## dried amorphous SiO₂ substrate with exposed, strained silicon sites and 1.4 × 10¹⁴ free OH groups per cm², N atom (bonded to 2 H and C, and to Si of the surface) of intact adsorbed BuNH2, surface coverage 0.69 nm⁻²
r2SCAN ΔSCF on r2SCAN+rVV10 geometries results
remark: its lab check passed, but had no case like this; one small patch, and a learned potential made the glass; the surface is metastable, as it has a lower form
N 1s XPS peak position on a binding-energy scale zeroed at the adsorbate-free surface's vacuum level and calibrated with one measured line: 407.47 eV

## bare β-Si₃N₄ (0001) surface, surface N atom (bonded to N and 2 Si; 0.1 Å below the adsorbate-free surface's top heavy atom) beside reacted O3 (split into O (on Si) and O2 (on N and Si)), surface coverage 0.67 nm⁻²
r2SCAN ΔSCF on r2SCAN+rVV10 geometries results
remark: its lab check passed, but had no case like this; the surface is metastable, as it has a lower form; other products may be lower; less sure, as electrons probably drifted into a level that the hole pulls down
N 1s XPS peak position on a binding-energy scale zeroed at the adsorbate-free surface's vacuum level and calibrated with one measured line: 404.59 eV
N 1s CLS relative to the substrate component: 1.95 eV
final-state component of the N 1s CLS (referenced to the substrate line): -0.89 eV

## bare α-Al2O3(0001), N atom (in C6H18N3Zr; bonded to 2 C and Zr, and to Al of the surface; one of 2 alike) of reacted ZrCp(NMe2)3 (split into C6H18N3Zr (on Al and O) and C5H5 (on Al)), coverage 0.73 per nm²
HSE06 ΔSCF on r2SCAN+rVV10 geometries results
remark: its lab check passed, but had no case like this; other products may be lower
N 1s XPS peak position on a binding-energy scale zeroed at the adsorbate-free surface's vacuum level and calibrated with one measured line: 403.83 eV

## SiO₂ on (001)-oriented Si₀.₅Ge₀.₅ strained to match the silicon lattice, added N atom (bonded to 2 Si at 1.63 Å with an angle of 140°; 0.1 Å into the Si0.5Ge0.5 from the interface) at an O vacancy with added N (charge -1; 0.1 Å into the Si0.5Ge0.5 from the interface) in a stack
PBEsol ΔSCF on HSE06 geometries results
remark: atoms' shifts narrowly missed their lab check; one small model of the interface; the alloy is an ordered stand-in; includes a wider rearrangement of the stack; atoms move off their sites
N 1s core-level binding energy with respect to the valence band maximum of Si₀.₅Ge₀.₅, calibrated against one experimental line: 395.47 eV

## hydroxylated (1̄11) surface of monoclinic ZrO₂ with 4.5 bridging OH groups per nm², N atom (in C6H4N3; bonded to N and C; accepting an H bond from O) of reacted benzotriazole (split into C6H4N3 (on Zr) and H (on O)), surface coverage 0.75 nm⁻²
HSE06 ΔSCF on r2SCAN+rVV10 geometries results
remark: its lab check passed, but had no case like this; other products may be lower
N 1s XPS peak position on a binding-energy scale zeroed at the adsorbate-free surface's vacuum level and calibrated with one measured line: 404.17 eV

## Ru(0001)-p(2×2)-O (θ = 1/4, hcp sites), N atom (in C6H18N3Sn; bonded to 2 C and Sn, and to Ru of the surface) of reacted Sn(NMe2)4 (split into C6H18N3Sn (on Ru) and C2H6N (on Ru)), surface coverage 0.99 nm⁻²
PBEsol ΔSCF on r2SCAN+rVV10 geometries results
remark: its lab check passed, but had no case like this; other products may be lower
N 1s XPS peak position on a Fermi-referenced binding-energy scale calibrated with one measured line: 398.25 eV

## amorphous Al₂O₃ layer between (001)-oriented TiN electrodes, N atom (bonded to 5 Ti at 2.03 to 2.15 Å; in the electrode's outer plane) in a stack
PBEsol ΔSCF on r2SCAN geometries results
remark: atoms' shifts narrowly missed their lab check; one small model of the interface; the stack has a lower, rebuilt form
Fermi-level-referenced N 1s binding energy (calibrated with one measured line): 397.06 eV
N 1s binding energy shift relative to the average peak position in the electrode interior: -0.30 eV
initial-state contribution to the N 1s core-level shift relative to the mean line inside the electrode: -0.25 eV
final-state relaxation contribution to the N 1s binding-energy shift with respect to the average line inside the electrode: -0.05 eV

## a-HfO₂ functionalized with OH at 6.7 groups/nm², N atom (in C8H25N4Sn; bonded to 2 C and Sn) of reacted Sn(NMe2)4 (turned into C8H25N4Sn (with H from the slab, on Hf and O)), surface coverage 0.84 nm⁻²
r2SCAN ΔSCF on r2SCAN+rVV10 geometries results
remark: its lab check passed, but had no case like this; one small patch, and a learned potential made the glass; other products may be lower
N 1s XPS peak position on a binding-energy scale zeroed at the adsorbate-free surface's vacuum level and calibrated with one measured line: 402.48 eV

## clean TiN(100), N atom (in C4H12NSi; bonded to 2 C and Si, and to Ti of the surface) of the adsorbed product of the step SiMe2(NMe2)2 → SiMe2(NMe2)* + NMe2*, surface coverage 0.86 nm⁻²
RPBE ΔSCF on r2SCAN+rVV10 geometries results
remark: its lab check passed, but had no case like this; the product may have lower forms; the hole is probably overscreened in this small cell
N 1s XPS peak position on a Fermi-referenced binding-energy scale calibrated with one measured line: 399.44 eV
N 1s CLS relative to the substrate component: 2.22 eV

## m-HfO₂(010) with TiN(001) top and bottom electrodes and 7.5 additional O atoms per nm², mean line of the regular N atoms inside the electrode in a stack
PBEsol ΔSCF on r2SCAN geometries results
remark: one small model of the interface
Fermi-level-referenced N 1s binding energy (calibrated with one measured line): 397.29 eV

## bare NiAl(110), N atom (bonded to 2 C and Si) of intact adsorbed SiH3(NiPr2), coverage 1.08 per nm²
RPBE ΔSCF on r2SCAN+rVV10 geometries results
remark: its lab check passed, but had no case like this; partly dissociated, with a bond stretched by over 18%
N 1s XPS peak position on a Fermi-referenced binding-energy scale calibrated with one measured line: 398.08 eV

## amorphous HfO₂ layer between (001)-oriented TaN electrodes, N atom (bonded to 1 Hf at 2.08 Å and 4 Ta at 2.13 to 2.27 Å; 0.7 Å outside the electrode's outer plane) in a stack
r2SCAN ΔSCF results
remark: atoms' shifts narrowly missed their lab check; one small model of the interface
Fermi-level-referenced N 1s binding energy (calibrated with one measured line): 397.19 eV
N 1s binding energy shift relative to the average peak position in the electrode interior: -0.69 eV

## a-InGaZnO₄ functionalized with OH at 6.9 groups/nm², N atom (in C6H18N3Ti; bonded to 2 C and Ti, and to Ga of the surface) of the adsorbed product of the step O-H* + Ti(NMe2)4 → O-Ti(NMe2)3* + HNMe2, surface coverage 0.86 nm⁻²
r2SCAN ΔSCF on r2SCAN+rVV10 geometries results
remark: its lab check passed, but had no case like this; one small patch, and a learned potential made the glass; the surface is metastable, as it has a lower form; the product may have lower forms
N 1s XPS peak position on a binding-energy scale zeroed at the adsorbate-free surface's vacuum level and calibrated with one measured line: 403.36 eV

## o-phase Hf₀.₅Zr₀.₅O₂ MIM stack (TiN(111) electrodes, O excess of 5.6 atoms nm⁻²), N atom (bonded to 6 Ti at 2.04 to 2.10 Å; 3.0 Å from the defect's centre; 1.1 Å into the electrode from the electrode's outer plane that the polarization points towards) at O on N's site (1.1 Å into the electrode from the electrode's outer plane that the polarization points towards) in a stack
PBEsol ΔSCF on r2SCAN geometries results
remark: atoms' shifts narrowly missed their lab check; one small model of the interface; the oxide has a head-to-head domain wall
Fermi-level-referenced N 1s binding energy (calibrated with one measured line): 398.00 eV
N 1s binding energy shift with respect to the average peak position within the electrode without the defect: 0.76 eV
N 1s initial-state shift with respect to the average binding energy in the electrode interior of the defect-free stack: 0.58 eV
contribution of final-state effects to the nitrogen 1s XPS shift from the mean peak position inside the electrode of the defect-free system: 0.18 eV

## Mo(110), with half a layer of O in threefold hollows (2×1), N atom (bonded to 2 C and Hf, and to Mo of the surface; one of 2 alike) of intact adsorbed HfCp(NMe2)3, coverage 0.89 per nm²
PBEsol ΔSCF on r2SCAN+rVV10 geometries results
remark: its lab check passed, but had no case like this; at best metastable, as a reacted form is lower
N 1s XPS peak position on a Fermi-referenced binding-energy scale calibrated with one measured line: 398.31 eV

## bare Ir(111) surface, N atom (bonded to 2 H and C, and to Ir of the surface) of intact adsorbed aniline, surface coverage 0.98 nm⁻²
r2SCAN ΔSCF on r2SCAN+rVV10 geometries results
remark: its lab check passed, but had no case like this
N 1s XPS peak position on a Fermi-referenced binding-energy scale calibrated with one measured line: 400.32 eV

## bare Rh(111) surface, N atom (in C2H6NSi; bonded to 2 C and Si) of reacted SiH3(NMe2) (split into C2H6NSi (on Rh) and 3 × H (on Rh)), surface coverage 1.01 nm⁻²
PBEsol ΔSCF on r2SCAN+rVV10 geometries results
remark: its lab check passed, but had no case like this; other products may be lower
N 1s XPS peak position on a Fermi-referenced binding-energy scale calibrated with one measured line: 398.45 eV

## TiN(001)/a-Ta₂O₅/TiN(001) (+5.2 O/nm²), N atom (bonded to 6 Ti at 2.07 to 2.36 Å; 2.2 Å into the electrode from the electrode's outer plane) in a stack
LAK ΔSCF on r2SCAN geometries results
remark: atoms' shifts narrowly missed their lab check; one small model of the interface
Fermi-level-referenced N 1s binding energy (calibrated with one measured line): 396.87 eV
N 1s binding energy shift relative to the average peak position in the electrode interior: -0.33 eV

## gaseous N,N'-diisopropyl-N'',N''-dimethylguanidine (Hguan), N atom (bonded to 2 C), free molecule
r2SCAN ΔSCF on r2SCAN+rVV10 geometries results
N 1s photoelectron peak position on a vacuum-referenced binding-energy scale calibrated with one experimental line: 402.65 eV
N 1s chemical shift referenced to the nitrogen atom bonded to 3 H in the free NH₃ molecule: -2.87 eV
initial-state component of the N 1s binding energy shift with respect to N coordinated by 3 H atoms in gaseous NH₃: -0.75 eV
core-hole screening part of the N 1s CLS relative to N coordinated to 3 H in an isolated NH₃ molecule: -2.12 eV

## Cl-terminated Si(100)-(2×1) (one Cl per dimer atom), N atom (in C2H6N; bonded to 2 C, and to Si of the surface; N-C 1.48 to 1.49 Å, N-surface Si 1.82 Å) of reacted Sn(NMe2)4 (split into C4H12Cl2N2Sn (with Cl2 from the slab, with no bond to the surface) and 2 × C2H6N (on Si)), surface coverage 0.85 nm⁻²
HSE06 ΔSCF on r2SCAN+rVV10 geometries results
remark: its lab check passed, but had no case like this; other products may be lower
N 1s XPS peak position on a binding-energy scale zeroed at the adsorbate-free surface's vacuum level and calibrated with one measured line: 404.17 eV

## nitrided GeO₂/Ge(001), N atom (bonded to 1 H at 1.01 Å and 2 Ge at 1.79 to 1.80 Å; 2.4 Å into the amorphous GeO2 from the interface) in a stack
PBEsol ΔSCF on HSE06 geometries results
remark: atoms' shifts narrowly missed their lab check; one small model of the interface
E_B(N 1s) relative to the Ge VBM, calibrated with one experimental line: 398.24 eV

## structurally distorted (100)-oriented cubic TaN with a bare surface, surface N atom (bonded to 4 Ta, and to Si of the adsorbate; 0.3 Å above the adsorbate-free surface's top heavy atom) beside intact adsorbed SiMe2(NMe2)2, surface coverage 0.65 nm⁻²
r2SCAN ΔSCF on r2SCAN+rVV10 geometries results
remark: its lab check passed, but had no case like this; the thin slab distorts; the surface is metastable, as it has a lower form; partly dissociated, with a bond stretched by over 18%; the slab is probably too thin, so it may be 0.4 eV off
N 1s XPS peak position on a Fermi-referenced binding-energy scale calibrated with one measured line: 398.08 eV
N 1s CLS relative to the substrate component: -0.35 eV
initial-state part of BE(N 1s) − BE(substrate N 1s): -0.68 eV
final-state component of the N 1s CLS (referenced to the substrate line): 0.33 eV

## 4H-SiC(0001), with one H on each top Si atom, N atom (in N2, which has no bond to the surface; bonded to N; accepting an H bond from O; one of 2 alike) of reacted N2O (split into N2 (with no bond to the surface) and OH (with H from the slab, on Si)), coverage 1.02 per nm²
r2SCAN ΔSCF on r2SCAN+rVV10 geometries results
remark: other products may be lower; less sure, as electrons probably drifted into a level that the hole pulls down; a charge-transfer final state, so the main line may lie higher
N 1s XPS peak position on a binding-energy scale zeroed at the adsorbate-free surface's vacuum level and calibrated with one measured line: 407.43 eV

## hydroxylated (0001) surface of wurtzite ZnO with 5.6 bridging OH groups per nm², N atom (in C6H18N3Zr; bonded to 2 C and Zr, and to Zn of the surface; one of 2 alike) of the adsorbed product of the step O-H* + Zr(NMe2)4 → O-Zr(NMe2)3* + HNMe2, surface coverage 0.92 nm⁻²
HSE06 ΔSCF on r2SCAN+rVV10 geometries results
remark: its lab check passed, but had no case like this; the slab has an unscreened polarization field; the slab's own field lowers the top's lines by roughly 0.2 eV against the substrate's; the product may have lower forms
N 1s XPS peak position on a binding-energy scale zeroed at the adsorbate-free surface's vacuum level and calibrated with one measured line: 400.90 eV

## AlN (101̄0) face with all top aluminum sites singly occupied by NH₂ and all top nitrogen sites singly occupied by hydrogen, surface N atom (bonded to H and Al, and to Mo of the adsorbate; level with the adsorbate-free surface's top heavy atom) beside the adsorbed product of the step N-H* + MoO2Cl2 → N-MoO2Cl* + HCl, surface coverage 1.08 nm⁻²
PBEsol ΔSCF on r2SCAN+rVV10 geometries results
remark: its lab check passed, but had no case like this; the product may have lower forms
N 1s XPS peak position on a binding-energy scale zeroed at the adsorbate-free surface's vacuum level and calibrated with one measured line: 401.38 eV
N 1s CLS relative to the substrate component: 0.44 eV

## nitrided SiO2 on 4H-SiC(11-20), N atom (bonded to 1 H at 1.01 Å and 2 Si at 1.73 to 1.75 Å; bonded to the added H; 0.7 Å into the 4H-SiC from the interface) at a Si vacancy with added 4 H (charge 0; 1.9 Å into the 4H-SiC from the interface) in a stack
HSE06 ΔSCF results
remark: atoms' shifts narrowly missed their lab check; one small model of the interface
E_B(N 1s) relative to E_VBM(4H-SiC), calibrated to one measured peak: 396.56 eV

## gaseous ethylamine (EtNH2), N atom (bonded to 2 H and C), free molecule
RPBE ΔSCF on r2SCAN+rVV10 geometries results
N 1s photoelectron peak position on a vacuum-referenced binding-energy scale calibrated with one experimental line: 404.83 eV
N 1s chemical shift referenced to the nitrogen atom bonded to 3 H in the free NH₃ molecule: -0.69 eV

## gaseous 1,4-di-tert-butyl-1,4-diazabutadiene (tBu-dad), N atom (bonded to 2 C; one of 2 alike), free molecule
PBEsol ΔSCF on r2SCAN+rVV10 geometries results
N 1s photoelectron peak position on a vacuum-referenced binding-energy scale calibrated with one experimental line: 403.98 eV
N 1s chemical shift referenced to the nitrogen atom bonded to 3 H in the free NH₃ molecule: -1.54 eV

## OH-terminated anatase TiO₂(001) (4.7 terminal OH nm⁻²), N atom (in C4H12N2Ti; bonded to 2 C and Ti, and to Ti of the surface) of the adsorbed product of the step O-H* + O-Ti(NMe2)3* → (O)2Ti(NMe2)2* + HNMe2 (earlier: Ti(NMe2)4 binds at O-H and loses NMe2 as HNMe2), surface coverage 0.78 nm⁻²
HSE06 ΔSCF on r2SCAN+rVV10 geometries results
remark: its lab check passed, but had no case like this; the real surface's full reconstruction is left out; the product may have lower forms
N 1s XPS peak position on a binding-energy scale zeroed at the adsorbate-free surface's vacuum level and calibrated with one measured line: 403.80 eV

## bare (001) surface of C54-TiSi₂, N atom (bonded to H and 2 C, and to Ti of the surface) of intact adsorbed pyrrole, surface coverage 0.64 nm⁻²
PBEsol ΔSCF on r2SCAN+rVV10 geometries results
remark: its lab check passed, but had no case like this; the thin slab distorts; the surface is metastable, as it has a lower form
N 1s XPS peak position on a Fermi-referenced binding-energy scale calibrated with one measured line: 400.24 eV